Computed values

Calculations on monoclinic ordered PtNiSi₀.₅Ge₁.₅ (Pm) (+3.6% uniaxial strain along [010]) with DFT-PBEsol yield a DOS within ~0.2 eV of EF of 0.333 states/eV per atom, an E(ε) − E(0) of 6.479 meV/atom and a uniaxial stress σ (positive in tension) of 4.006 GPa.
With r2SCAN+SOC, we obtain for cubic HfRh₃ (Pm3̄m) (-3.6% biaxial strain in the (001) plane, other dimensions held) a DOS within ~0.2 eV of EF of 0.758 states/eV per atom, a Fermi-surface average of vF of 4.857 10⁵ m/s, an E(ε) − E(0) of 73.32 meV/atom and an average in-plane normal stress (+ tensile, − compressive) of -23.83 GPa.